transition-state theory with Eckart tunneling on PW6B95-D3(BJ)//ωB97X-D3(BJ) run on CoCl + SiH3Cl abstraction channel of the gas-phase CoCl2 + SiH3 reaction (remark: not checked against measurements; in ωB97M-V at 300 °C it's limited by collisions, so only an upper bound; part of the path wasn't followed, so the barrier may be higher; overstated, as the saddle lies below the reactants) finished: log10 of the rate constant in cm³ molecule⁻¹ s⁻¹ (100 °C, high-pressure limit) = -9.4, log10 of the rate constant in cm³ molecule⁻¹ s⁻¹ (200 °C, high-pressure limit) = -9.3, log10 of the rate constant in cm³ molecule⁻¹ s⁻¹ (300 °C, high-pressure limit) = -9.3, log10 of the rate constant in cm³ molecule⁻¹ s⁻¹ (400 °C, high-pressure limit) = -9.2
transition-state theory with Eckart tunneling on PBE0-D3(BJ)//ωB97X-D3(BJ) run on the gas-phase protolysis SiH2Cl2 + CH3OH → SiH2ClOCH3 + HCl (remark: the same calculation in ωB97M-V missed its lab check on rates; part of the path wasn't followed, so the barrier may be higher) finished: log10 of the rate constant in cm³ molecule⁻¹ s⁻¹ (100 °C, high-pressure limit) = -19.2, log10 of the rate constant in cm³ molecule⁻¹ s⁻¹ (200 °C, high-pressure limit) = -18.2, log10 of the rate constant in cm³ molecule⁻¹ s⁻¹ (300 °C, high-pressure limit) = -17.4, log10 of the rate constant in cm³ molecule⁻¹ s⁻¹ (400 °C, high-pressure limit) = -16.9
transition-state theory with Eckart tunneling on ωB97M-V//ωB97X-D3(BJ) run on gas-phase insertion Pt(CH3)2(cod) + SiCl2 → Pt(SiCl2CH3)(CH3)(cod), cod: 1,5-cyclooctadiene (remark: this method missed its lab check on rates; overstated, as the saddle lies below the reactants; may be far slower at low pressure) finished: log10 of the rate constant in cm³ molecule⁻¹ s⁻¹ (100 °C, high-pressure limit) = -10.4, log10 of the rate constant in cm³ molecule⁻¹ s⁻¹ (200 °C, high-pressure limit) = -11.6, log10 of the rate constant in cm³ molecule⁻¹ s⁻¹ (300 °C, high-pressure limit) = -12.3, log10 of the rate constant in cm³ molecule⁻¹ s⁻¹ (400 °C, high-pressure limit) = -12.9
transition-state theory with Eckart tunneling on ωB97M-V//ωB97X-D3(BJ) run on gas-phase reaction AlH(CH3)2 + SiH3N(CH3)2 → AlH(N(CH3)2)(CH3) + SiH3CH3 (remark: not checked against measurements; overstated, as the saddle lies below the reactants) finished: log10 of the rate constant in cm³ molecule⁻¹ s⁻¹ (100 °C, high-pressure limit) = -18.3, log10 of the rate constant in cm³ molecule⁻¹ s⁻¹ (200 °C, high-pressure limit) = -17.9, log10 of the rate constant in cm³ molecule⁻¹ s⁻¹ (300 °C, high-pressure limit) = -17.6, log10 of the rate constant in cm³ molecule⁻¹ s⁻¹ (400 °C, high-pressure limit) = -17.4
transition-state theory with Eckart tunneling on PW6B95-D3(BJ)//ωB97X-D3(BJ) run on vapor-phase conversion of WF6 and AlH3 into WHF5 and AlH2F by exchange of ligands (remark: not checked against measurements; overstated, as the saddle lies below the reactants; the pair may be trapped as a complex) finished: log10 of the rate constant in cm³ molecule⁻¹ s⁻¹ (100 °C, high-pressure limit) = -12.5, log10 of the rate constant in cm³ molecule⁻¹ s⁻¹ (200 °C, high-pressure limit) = -12.5, log10 of the rate constant in cm³ molecule⁻¹ s⁻¹ (300 °C, high-pressure limit) = -12.4, log10 of the rate constant in cm³ molecule⁻¹ s⁻¹ (400 °C, high-pressure limit) = -12.3
transition-state theory with Eckart tunneling on CCSD(T)//ωB97X-D3(BJ) run on the gas-phase addition MoOCl4 + H2 → MoH(OH)Cl4 (remark: not checked against measurements; may be far slower at low pressure; its basis overbinds saddles with such heavy atoms, so the barrier is probably too low) finished: log10 of the rate constant in cm³ molecule⁻¹ s⁻¹ (100 °C, high-pressure limit) = -40.7, log10 of the rate constant in cm³ molecule⁻¹ s⁻¹ (200 °C, high-pressure limit) = -35.1, log10 of the rate constant in cm³ molecule⁻¹ s⁻¹ (300 °C, high-pressure limit) = -31.1, log10 of the rate constant in cm³ molecule⁻¹ s⁻¹ (400 °C, high-pressure limit) = -28.3
transition-state theory with Eckart tunneling on PBE0-D3(BJ)//ωB97X-D3(BJ) run on the gas-phase abstraction NbF5 + CH3 → NbF4 + CH3F (remark: not checked against measurements) finished: log10 of the rate constant in cm³ molecule⁻¹ s⁻¹ (100 °C, high-pressure limit) = -24.7, log10 of the rate constant in cm³ molecule⁻¹ s⁻¹ (200 °C, high-pressure limit) = -22.1, log10 of the rate constant in cm³ molecule⁻¹ s⁻¹ (300 °C, high-pressure limit) = -20.4, log10 of the rate constant in cm³ molecule⁻¹ s⁻¹ (400 °C, high-pressure limit) = -19.2
transition-state theory with Eckart tunneling on r2SCAN-D4//ωB97X-D3(BJ) run on the gas-phase protolysis MoF6 + (CH3)3CNH2 → Mo((CH3)3CNH)F5 + HF (remark: the same calculation in ωB97M-V missed its lab check on rates) finished: log10 of the rate constant in cm³ molecule⁻¹ s⁻¹ (100 °C, high-pressure limit) = -23.7, log10 of the rate constant in cm³ molecule⁻¹ s⁻¹ (200 °C, high-pressure limit) = -21.9, log10 of the rate constant in cm³ molecule⁻¹ s⁻¹ (300 °C, high-pressure limit) = -20.7, log10 of the rate constant in cm³ molecule⁻¹ s⁻¹ (400 °C, high-pressure limit) = -19.9
transition-state theory with Eckart tunneling on ωB97M-V//ωB97X-D3(BJ) run on Ga(CH2)(CH3)2 + CH4 abstraction channel of the gas-phase Ga(CH3)3 + CH3 reaction finished: log10 of the rate constant in cm³ molecule⁻¹ s⁻¹ (100 °C, high-pressure limit) = -18.2, log10 of the rate constant in cm³ molecule⁻¹ s⁻¹ (200 °C, high-pressure limit) = -17.1, log10 of the rate constant in cm³ molecule⁻¹ s⁻¹ (300 °C, high-pressure limit) = -16.3, log10 of the rate constant in cm³ molecule⁻¹ s⁻¹ (400 °C, high-pressure limit) = -15.6
transition-state theory with Eckart tunneling on CCSD(T)//ωB97X-D3(BJ) run on the gas-phase addition WO2Cl2 + CH3OH → WO(CH3O)(OH)Cl2 (remark: not checked against measurements; may be far slower at low pressure; its basis overbinds saddles with such heavy atoms, so the barrier is probably too low) finished: log10 of the rate constant in cm³ molecule⁻¹ s⁻¹ (100 °C, high-pressure limit) = -20.2, log10 of the rate constant in cm³ molecule⁻¹ s⁻¹ (200 °C, high-pressure limit) = -19.1, log10 of the rate constant in cm³ molecule⁻¹ s⁻¹ (300 °C, high-pressure limit) = -18.3, log10 of the rate constant in cm³ molecule⁻¹ s⁻¹ (400 °C, high-pressure limit) = -17.7
transition-state theory with Eckart tunneling on r2SCAN-D4//ωB97X-D3(BJ) run on gas-phase ligand exchange Cu(iPr-amd) + AlCl3 → CuCl + Al(iPr-amd)Cl2, iPr-amd: N,N'-diisopropylacetamidinate (remark: not checked against measurements; in ωB97M-V at 300 °C it's limited by collisions, so only an upper bound; overstated, as the saddle lies below the reactants; the pair may be trapped as a complex) finished: log10 of the rate constant in cm³ molecule⁻¹ s⁻¹ (100 °C, high-pressure limit) = -9.6, log10 of the rate constant in cm³ molecule⁻¹ s⁻¹ (200 °C, high-pressure limit) = -9.6, log10 of the rate constant in cm³ molecule⁻¹ s⁻¹ (300 °C, high-pressure limit) = -9.5, log10 of the rate constant in cm³ molecule⁻¹ s⁻¹ (400 °C, high-pressure limit) = -9.5
transition-state theory with Eckart tunneling on ωB97M-V//ωB97X-D3(BJ) run on gas-phase abstraction TiCpCl3 + H → TiCpCl2 + HCl (remark: not checked against measurements) finished: log10 of the rate constant in cm³ molecule⁻¹ s⁻¹ (100 °C, high-pressure limit) = -14.7, log10 of the rate constant in cm³ molecule⁻¹ s⁻¹ (200 °C, high-pressure limit) = -13.9, log10 of the rate constant in cm³ molecule⁻¹ s⁻¹ (300 °C, high-pressure limit) = -13.4, log10 of the rate constant in cm³ molecule⁻¹ s⁻¹ (400 °C, high-pressure limit) = -13.0
transition-state theory with Eckart tunneling on CCSD(T)//ωB97X-D3(BJ) run on SiH2(CH2)(CH3) + H2O abstraction channel of the gas-phase SiH2(CH3)2 + OH reaction (remark: this method's rates of abstraction were about tenfold off measurements) finished: log10 of the rate constant in cm³ molecule⁻¹ s⁻¹ (100 °C, high-pressure limit) = -13.5, log10 of the rate constant in cm³ molecule⁻¹ s⁻¹ (200 °C, high-pressure limit) = -13.2, log10 of the rate constant in cm³ molecule⁻¹ s⁻¹ (300 °C, high-pressure limit) = -13.0, log10 of the rate constant in cm³ molecule⁻¹ s⁻¹ (400 °C, high-pressure limit) = -12.8
transition-state theory with Eckart tunneling on r2SCAN-D4//ωB97X-D3(BJ) run on silyl-transfer reaction CoCl2 + SiH4 → Co(SiH3)Cl + HCl in the gas phase (remark: not checked against measurements) finished: log10 of the rate constant in cm³ molecule⁻¹ s⁻¹ (100 °C, high-pressure limit) = -29.2, log10 of the rate constant in cm³ molecule⁻¹ s⁻¹ (200 °C, high-pressure limit) = -24.7, log10 of the rate constant in cm³ molecule⁻¹ s⁻¹ (300 °C, high-pressure limit) = -21.9, log10 of the rate constant in cm³ molecule⁻¹ s⁻¹ (400 °C, high-pressure limit) = -19.9
transition-state theory with Eckart tunneling on PBE0-D3(BJ)//ωB97X-D3(BJ) run on gas-phase protolysis Mo(CH2CHCH2)Cp(CO)2 + HCOOH → Mo(HCOO)Cp(CO)2 + CH3CHCH2 (remark: the same calculation in ωB97M-V missed its lab check on rates; a lower saddle may exist) finished: log10 of the rate constant in cm³ molecule⁻¹ s⁻¹ (100 °C, high-pressure limit) = -30.8, log10 of the rate constant in cm³ molecule⁻¹ s⁻¹ (200 °C, high-pressure limit) = -27.3, log10 of the rate constant in cm³ molecule⁻¹ s⁻¹ (300 °C, high-pressure limit) = -25.0, log10 of the rate constant in cm³ molecule⁻¹ s⁻¹ (400 °C, high-pressure limit) = -23.4
transition-state theory with Eckart tunneling on PW6B95-D3(BJ)//ωB97X-D3(BJ) run on gas-phase silylation IrCp(CO)2 + SiH4 → Ir(SiH3)(CO)2 + CpH (remark: not checked against measurements; a lower saddle may exist) finished: log10 of the rate constant in cm³ molecule⁻¹ s⁻¹ (100 °C, high-pressure limit) = -31.7, log10 of the rate constant in cm³ molecule⁻¹ s⁻¹ (200 °C, high-pressure limit) = -27.8, log10 of the rate constant in cm³ molecule⁻¹ s⁻¹ (300 °C, high-pressure limit) = -25.3, log10 of the rate constant in cm³ molecule⁻¹ s⁻¹ (400 °C, high-pressure limit) = -23.5
transition-state theory with Eckart tunneling on PBE0-D3(BJ)//ωB97X-D3(BJ) run on the gas-phase silylation WF6 + SiH2Cl2 → W(SiHCl2)F5 + HF (remark: not checked against measurements) finished: log10 of the rate constant in cm³ molecule⁻¹ s⁻¹ (100 °C, high-pressure limit) = -42.0, log10 of the rate constant in cm³ molecule⁻¹ s⁻¹ (200 °C, high-pressure limit) = -36.2, log10 of the rate constant in cm³ molecule⁻¹ s⁻¹ (300 °C, high-pressure limit) = -32.3, log10 of the rate constant in cm³ molecule⁻¹ s⁻¹ (400 °C, high-pressure limit) = -29.5
transition-state theory with Eckart tunneling on r2SCAN-D4//ωB97X-D3(BJ) (ωB97X-V for some structures) run on the gas-phase ligand exchange Co(CH2CHCH2)(CO)3 + AlCl3 → CoCl(CO)3 + Al(CH2CHCH2)Cl2 (remark: not checked against measurements; needs a change of spin, so may be far slower; overstated, as the saddle lies below the reactants) finished: log10 of the rate constant in cm³ molecule⁻¹ s⁻¹ (100 °C, singlet path, high-pressure limit) = -24.4, log10 of the rate constant in cm³ molecule⁻¹ s⁻¹ (200 °C, singlet path, high-pressure limit) = -20.6, log10 of the rate constant in cm³ molecule⁻¹ s⁻¹ (300 °C, singlet path, high-pressure limit) = -18.2, log10 of the rate constant in cm³ molecule⁻¹ s⁻¹ (400 °C, singlet path, high-pressure limit) = -17.1
transition-state theory with Eckart tunneling on r2SCAN-D4//ωB97X-D3(BJ) run on silyl-transfer reaction Si(OCH3)4 + SiH4 → CH3OSi(OCH3)(SiH3)OCH3 + CH3OH in the gas phase (remark: not checked against measurements) finished: log10 of the rate constant in cm³ molecule⁻¹ s⁻¹ (100 °C, high-pressure limit) = -47.7, log10 of the rate constant in cm³ molecule⁻¹ s⁻¹ (200 °C, high-pressure limit) = -40.3, log10 of the rate constant in cm³ molecule⁻¹ s⁻¹ (300 °C, high-pressure limit) = -35.5, log10 of the rate constant in cm³ molecule⁻¹ s⁻¹ (400 °C, high-pressure limit) = -32.0
transition-state theory with Eckart tunneling on PW6B95-D3(BJ)//ωB97X-D3(BJ) run on gas-phase reaction Mo(CO)5 + C6H5OH → MoH(OC6H5)(CO)5, second reactant: a molecular model of a phenolic hydroxyl; surface modeled: an oxidised carbon mask, or a resist (remark: not checked against measurements) finished: log10 of the rate constant in cm³ molecule⁻¹ s⁻¹ (100 °C, high-pressure limit) = -27.9, log10 of the rate constant in cm³ molecule⁻¹ s⁻¹ (200 °C, high-pressure limit) = -25.2, log10 of the rate constant in cm³ molecule⁻¹ s⁻¹ (300 °C, high-pressure limit) = -23.5, log10 of the rate constant in cm³ molecule⁻¹ s⁻¹ (400 °C, high-pressure limit) = -22.2
transition-state theory with Eckart tunneling on r2SCAN-D4//ωB97X-D3(BJ) run on reaction of MoCl4 with HI to form MoCl3I and HCl in the gas phase (remark: the same calculation in ωB97M-V missed its lab check on rates) finished: log10 of the rate constant in cm³ molecule⁻¹ s⁻¹ (100 °C, high-pressure limit) = -20.9, log10 of the rate constant in cm³ molecule⁻¹ s⁻¹ (200 °C, high-pressure limit) = -19.1, log10 of the rate constant in cm³ molecule⁻¹ s⁻¹ (300 °C, high-pressure limit) = -17.9, log10 of the rate constant in cm³ molecule⁻¹ s⁻¹ (400 °C, high-pressure limit) = -17.0
transition-state theory with Eckart tunneling on PW6B95-D3(BJ)//ωB97X-D3(BJ) run on reaction of NbCl5 with N2H4 to form Nb(NH2NH)Cl4 and HCl in the gas phase (remark: the same calculation in ωB97M-V missed its lab check on rates; overstated, as the saddle lies below the reactants) finished: log10 of the rate constant in cm³ molecule⁻¹ s⁻¹ (100 °C, high-pressure limit) = -13.5, log10 of the rate constant in cm³ molecule⁻¹ s⁻¹ (200 °C, high-pressure limit) = -13.9, log10 of the rate constant in cm³ molecule⁻¹ s⁻¹ (300 °C, high-pressure limit) = -14.1, log10 of the rate constant in cm³ molecule⁻¹ s⁻¹ (400 °C, high-pressure limit) = -14.2
transition-state theory with Eckart tunneling on r2SCAN-D4//ωB97X-D3(BJ) run on gas-phase oxidative addition of CH3CH2I to RhCl(CO)2 to form Rh(C2H5)ClI(CO)2 (remark: the same calculation in ωB97M-V missed its lab check on rates; may be far slower at low pressure; backside and radical paths weren't searched) finished: log10 of the rate constant in cm³ molecule⁻¹ s⁻¹ (100 °C, high-pressure limit) = -14.3, log10 of the rate constant in cm³ molecule⁻¹ s⁻¹ (200 °C, high-pressure limit) = -14.5, log10 of the rate constant in cm³ molecule⁻¹ s⁻¹ (300 °C, high-pressure limit) = -14.6, log10 of the rate constant in cm³ molecule⁻¹ s⁻¹ (400 °C, high-pressure limit) = -14.7
transition-state theory with Eckart tunneling on r2SCAN-D4//ωB97X-D3(BJ) run on the gas-phase protolysis MoO2Cl2 + CH3OH → MoO2(CH3O)Cl + HCl (remark: the same calculation in ωB97M-V missed its lab check on rates) finished: log10 of the rate constant in cm³ molecule⁻¹ s⁻¹ (100 °C, high-pressure limit) = -16.8, log10 of the rate constant in cm³ molecule⁻¹ s⁻¹ (200 °C, high-pressure limit) = -16.2, log10 of the rate constant in cm³ molecule⁻¹ s⁻¹ (300 °C, high-pressure limit) = -15.9, log10 of the rate constant in cm³ molecule⁻¹ s⁻¹ (400 °C, high-pressure limit) = -15.6